Computed values

At the r2SCAN+rVV10 level, the reaction O(surface) + F2(g) → 2 F(surface) + 1/2 O2(g) on rearranged form of fluorinated rutile TiO2(110), with terminal F and bridging F, after replacing 3.5 O per nm² by 2 F each (simulation cell with a 1.15 nm² cross-section parallel to the surface) (remark: not checked against measurements; a rebuilt layer, which a real surface needn't reach; sensitive to the slab's thickness) shows a mean reaction energy (from zero up to this coverage) of -4.12 eV. At the r2SCAN+rVV10 level, the reaction HF(g) → HF(surface, split or whole) on rearranged form of amorphous SiO2 with OH, after adsorbing 0.7 HF per nm² (1.45 nm² cell) (remark: not checked against measurements; a rebuilt layer, which a real surface needn't reach; one patch of a glass that a learned potential made) shows a mean reaction energy (from zero up to this coverage) of -1.20 eV. According to HSE06//r2SCAN+rVV10, the reaction HF(g) → HF(surface, split or whole) on amorphous HfO2 surface with an initial OH density of 6.7 nm⁻², after uptake of 3.3 HF nm⁻² (simulation cell with a 1.20 nm² cross-section parallel to the surface) (remark: not checked against measurements; a rebuilt layer, which a real surface needn't reach; one patch of a glass that a learned potential made) has a mean reaction energy (from zero up to this coverage) of -1.26 eV and a mean reaction energy (from 1.7 per nm² up to this coverage) of -1.09 eV. At the HSE06//r2SCAN+rVV10 level, the reaction H(surface) + HBr(g) → Br(surface) + H2(g) on Si(110) with top-site H termination (one H per top Si atom) and 2.4 Br per nm² substituted for H (simulation cell with a 1.25 nm² cross-section parallel to the surface) (remark: r2SCAN+rVV10 missed its lab check on metals) shows a mean reaction energy (from zero up to this coverage) of -0.64 eV and a mean reaction energy (from 0.8 per nm² up to this coverage) of -0.64 eV. According to RPA@PBEsol//r2SCAN+rVV10, the reaction HCl(g) → HCl(surface, split or whole) on hydroxylated (0001) surface of wurtzite ZnO, bearing 5.6 bridging OH per nm², after uptake of 5.5 HCl per nm² (simulation cell with a 1.08 nm² cross-section parallel to the surface) (remark: not checked against measurements; a rebuilt layer, which a real surface needn't reach; the polar slab has an unscreened field) has a mean reaction energy (from zero up to this coverage) of -1.81 eV. At the RPBE//r2SCAN+rVV10 level, the reaction HBr(g) → HBr(surface, split or whole) on HBr/AlN(10-10) (2.2 molecules nm⁻² adsorbed on the clean surface) (simulation cell with a 0.93 nm² cross-section parallel to the surface) (remark: not checked against measurements) shows a mean reaction energy (from zero up to this coverage) of -3.03 eV and a mean reaction energy (from 1.1 per nm² up to this coverage) of -3.19 eV. According to rev-vdW-DF2//r2SCAN+rVV10, the reaction S(g) → S(surface) on initially bare Ir(111), after adsorbing 3.9 S per nm² (0.76 nm² cell) (remark: r2SCAN+rVV10 missed its lab check) has a mean reaction energy (from zero up to this coverage) of -5.50 eV. According to RPBE//r2SCAN+rVV10, the reaction 1/2 H2(g) → H(surface) on clean Ni(110) surface after uptake of 17.7 H atoms/nm² (simulation cell with a 0.68 nm² cross-section parallel to the surface) (remark: r2SCAN+rVV10 missed its lab check; its electronic state is in doubt) has a mean reaction energy (from zero up to this coverage) of -0.25 eV and a mean reaction energy (from 11.8 per nm² up to this coverage) of -0.24 eV. According to r2SCAN+rVV10, the reaction O(surface) + 2 HF(g) → 2 F(surface) + H2O(g) on fluorine-terminated rutile SnO2(110) (terminal F: 4.7 nm⁻², bridging F: 4.7 nm⁻²) after O → 2 F substitution at 2.3 sites/nm² (simulation cell with a 1.29 nm² cross-section parallel to the surface) (remark: not checked against measurements; a rebuilt layer, which a real surface needn't reach; sensitive to the slab's thickness) has a mean reaction energy (from zero up to this coverage) of -0.23 eV and a mean reaction energy (from 1.6 per nm² up to this coverage) of -0.49 eV. At the r2SCAN+rVV10 level, the reaction HI(g) → I(surface) + 1/2 H2(g) on clean Al(111) surface after uptake of 3.6 I atoms/nm² (simulation cell with a 0.83 nm² cross-section parallel to the surface) (remark: this method missed its lab check) shows a mean reaction energy (from zero up to this coverage) of -1.43 eV. At the RPBE//r2SCAN+rVV10 level, the reaction OH(surface) + 1/2 F2(g) → F(surface) + 1/2 O2(g) + 1/2 H2(g) on hydroxylated β-Ga2O3(010) (initially 5.8 terminal and 5.8 bridging OH/nm²) with 0.7 OH/nm² replaced by F (simulation cell with a 1.37 nm² cross-section parallel to the surface) (remark: not checked against measurements) shows a mean reaction energy (from zero up to this coverage) of -0.84 eV. According to rev-vdW-DF2//r2SCAN+rVV10, the reaction H2O(g) → O(surface) + H2(g) on O-decorated MoS2 single layer, 2.9 O adatoms per nm² (simulation cell with a 1.40 nm² cross-section parallel to the surface) (remark: not checked against measurements; this coverage is unstable against its neighbours, or a lower structure was missed) has a mean reaction energy (from zero up to this coverage) of 1.91 eV. At the HSE06//r2SCAN+rVV10 level, the reaction HF(g) → HF(surface, split or whole) on fluorinated (111) surface of bixbyite In2O3 with 3.4 bridging F atoms per nm², following adsorption of 2.3 HF per nm² (simulation cell with a 1.78 nm² cross-section parallel to the surface) (remark: not checked against measurements; a rebuilt layer, which a real surface needn't reach) shows a mean reaction energy (from zero up to this coverage) of -1.08 eV and a mean reaction energy (from 1.1 per nm² up to this coverage) of -1.17 eV. According to r2SCAN+rVV10, the reaction OH(surface) + 1/2 F2(g) → F(surface) + 1/2 O2(g) + 1/2 H2(g) on hydroxylated monoclinic ZrO2(-111), with 4.5 bridging OH per nm², after replacing 3.0 OH per nm² by F (simulation cell with a 1.33 nm² cross-section parallel to the surface) (remark: not checked against measurements) has a mean reaction energy (from zero up to this coverage) of -0.86 eV. At the RPBE//r2SCAN+rVV10 level, the reaction 1/2 Cl2(g) → Cl(surface) on bare InP(110) following chlorine adsorption, 16.3 × 10¹⁴ cm⁻² Cl added (simulation cell with a 1.47 nm² cross-section parallel to the surface) (remark: r2SCAN+rVV10 missed its lab check on metals; a rebuilt layer, which a real surface needn't reach) shows a mean reaction energy (from zero up to this coverage) of -1.13 eV and a mean reaction energy (from 12.2 per nm² up to this coverage) of -0.83 eV. According to r2SCAN+rVV10, the reaction O(g) → O(surface) on clean Cu(110) surface after uptake of 11.2 O atoms/nm² (simulation cell with a 0.72 nm² cross-section parallel to the surface) (remark: this method missed its lab check; a rebuilt layer, which a real surface needn't reach; r2SCAN+rVV10's magnetism here may be an artefact) has a mean reaction energy (from zero up to this coverage) of -4.70 eV. According to rev-vdW-DF2//r2SCAN+rVV10, the reaction 1/2 Cl2(g) → Cl(surface) on bare RuAl(110) following chlorine adsorption, 16.0 × 10¹⁴ cm⁻² Cl added (simulation cell with a 1.00 nm² cross-section parallel to the surface) (remark: r2SCAN+rVV10 missed its lab check; a rebuilt layer, which a real surface needn't reach; r2SCAN+rVV10's magnetism here may be an artefact) has a mean reaction energy (from zero up to this coverage) of -1.73 eV and a mean reaction energy (from 12.0 per nm² up to this coverage) of -1.23 eV. According to rev-vdW-DF2//r2SCAN+rVV10, the reaction 1/2 O2(g) → O(surface) on clean Ru(10-10) surface after uptake of 17.4 O atoms/nm² (simulation cell with a 0.92 nm² cross-section parallel to the surface) (remark: r2SCAN+rVV10 missed its lab check; a rebuilt layer, which a real surface needn't reach; r2SCAN+rVV10's magnetism here may be an artefact) has a mean reaction energy (from zero up to this coverage) of -2.09 eV and a mean reaction energy (from 13.1 per nm² up to this coverage) of -1.17 eV. At the RPBE//r2SCAN+rVV10 level, the reaction O(g) → O(surface) on clean W(110) surface after uptake of 7.1 O atoms/nm² (simulation cell with a 0.85 nm² cross-section parallel to the surface) (remark: r2SCAN+rVV10 missed its lab check) shows a mean reaction energy (from zero up to this coverage) of -6.72 eV. At the rev-vdW-DF2//r2SCAN+rVV10 level, the reaction H2O(g) → O(surface) + H2(g) on O-modified H:Si0.5Ge0.5(100)-(2×1) (13.1 O adsorbed per nm², initially one H per dimer atom) (simulation cell with a 1.23 nm² cross-section parallel to the surface) (remark: r2SCAN+rVV10 missed its lab check on metals; a rebuilt layer, which a real surface needn't reach; one random arrangement of the alloy) shows a mean reaction energy (from zero up to this coverage) of -1.27 eV. According to r2SCAN+rVV10, the reaction F(g) → F(surface) on clean p(2×2)-reconstructed Ge(100) surface with asymmetric (buckled) dimers after uptake of 15.6 F atoms/nm² (simulation cell with a 1.28 nm² cross-section parallel to the surface) (remark: this method missed its lab check on metals; a rebuilt layer, which a real surface needn't reach) has a mean reaction energy (from zero up to this coverage) of -4.40 eV. At the r2SCAN+rVV10 level, the reaction HCl(g) → HCl(surface, split or whole) on HCl-treated bixbyite Y2O3(111) (bare before treatment, 4.6 HCl/nm² adsorbed) (simulation cell with a 1.94 nm² cross-section parallel to the surface) (remark: not checked against measurements; a rebuilt layer, which a real surface needn't reach) shows a mean reaction energy (from zero up to this coverage) of -2.61 eV and a mean reaction energy (from 3.1 per nm² up to this coverage) of -2.03 eV. At the rev-vdW-DF2//r2SCAN+rVV10 level, the reaction 1/2 H2(g) → H(surface) on initially bare CoSi2(111), ending in a Si-Co-Si trilayer, after adsorbing 3.6 H per nm² (simulation cell with a 1.10 nm² cross-section parallel to the surface) (remark: not checked against measurements) shows a mean reaction energy (from zero up to this coverage) of -0.49 eV and a mean reaction energy (from 0.9 per nm² up to this coverage) of -0.49 eV. According to rev-vdW-DF2//r2SCAN+rVV10, the reaction HF(g) → HF(surface, split or whole) on β-Si3N4(10-10) with 2.3 HF/nm² adsorbed on the bare surface (simulation cell with a 1.32 nm² cross-section parallel to the surface) (remark: not checked against measurements; a rebuilt layer, which a real surface needn't reach) has a mean reaction energy (from zero up to this coverage) of -4.58 eV and a mean reaction energy (from 1.5 per nm² up to this coverage) of -4.68 eV. According to r2SCAN+rVV10, the reaction 1/2 F2(g) → F(surface) on bare NiAl(110) following fluorine adsorption, 8.7 × 10¹⁴ cm⁻² F added (simulation cell with a 0.92 nm² cross-section parallel to the surface) (remark: this method missed its lab check; a rebuilt layer, which a real surface needn't reach) has a mean reaction energy (from zero up to this coverage) of -4.36 eV and a mean reaction energy (from 4.3 per nm² up to this coverage) of -4.58 eV. According to RPBE//r2SCAN+rVV10, the reaction OH(surface) + HCl(g) → Cl(surface) + H2O(g) on rearranged configuration of the OH-covered amorphous InGaZnO4 surface after exchange of 6.9 OH groups per nm² for Cl (simulation cell with a 1.16 nm² cross-section parallel to the surface) (remark: not checked against measurements; a rebuilt layer, which a real surface needn't reach; one patch of a glass that a learned potential made) has a mean reaction energy (from zero up to this coverage) of -0.29 eV and a mean reaction energy (from 5.2 per nm² up to this coverage) of 0.21 eV. According to rev-vdW-DF2//r2SCAN+rVV10, the reaction 1/2 Cl2(g) → Cl(surface) on clean Pt(111) surface after uptake of 7.5 Cl atoms/nm² (simulation cell with a 0.80 nm² cross-section parallel to the surface) (remark: r2SCAN+rVV10 missed its lab check; r2SCAN+rVV10's magnetism here may be an artefact) has a mean reaction energy (from zero up to this coverage) of -1.29 eV and a mean reaction energy (from 5.0 per nm² up to this coverage) of -1.12 eV. At the HSE06//r2SCAN+rVV10 level, the reaction O(surface) + 2 HF(g) → 2 F(surface) + H2O(g) on fluorinated α-Al2O3(0001) surface bearing 15.3 bridging F/nm², after 2.2 O/nm² were each substituted by 2 F (simulation cell with a 1.37 nm² cross-section parallel to the surface) (remark: not checked against measurements; a rebuilt layer, which a real surface needn't reach) shows a mean reaction energy (from zero up to this coverage) of -0.52 eV and a mean reaction energy (from 1.5 per nm² up to this coverage) of -1.42 eV. At the rev-vdW-DF2//r2SCAN+rVV10 level, the reaction HCl(g) → HCl(surface, split or whole) on GaN(0001), with OH on three in four of the top Ga atoms and H2O on the rest, after adsorbing 7.6 HCl per nm² (1.05 nm² cell) (remark: not checked against measurements; a rebuilt layer, which a real surface needn't reach; the polar slab has an unscreened field; the starting surface has a lower form) shows a mean reaction energy (from zero up to this coverage) of -0.96 eV and a mean reaction energy (from 5.7 per nm² up to this coverage) of -0.07 eV. At the r2SCAN+rVV10 level, the reaction NH3(g) → N(surface) + 3/2 H2(g) on clean Mo(100) surface after uptake of 15.2 N atoms/nm² (simulation cell with a 0.79 nm² cross-section parallel to the surface) (remark: this method missed its lab check; a rebuilt layer, which a real surface needn't reach; r2SCAN+rVV10's magnetism here may be an artefact) shows a mean reaction energy (from zero up to this coverage) of -0.60 eV. According to RPBE//r2SCAN+rVV10, the reaction HCl(g) → Cl(surface) + 1/2 H2(g) on TiN(111), with a full layer of O in the places of the next N, after adsorbing 3.2 Cl per nm² (simulation cell with a 0.93 nm² cross-section parallel to the surface) (remark: not checked against measurements; a rebuilt layer, which a real surface needn't reach) has a mean reaction energy (from zero up to this coverage) of -1.16 eV. At the HSE06//r2SCAN+rVV10 level, the reaction O(surface) + F2(g) → 2 F(surface) + 1/2 O2(g) on initially bare α-MoO3(010), after replacing 7.0 O per nm² by 2 F each (1.29 nm² cell) (remark: not checked against measurements; a rebuilt layer, which a real surface needn't reach; the slab may be too thin) shows a mean reaction energy (from zero up to this coverage) of -3.64 eV.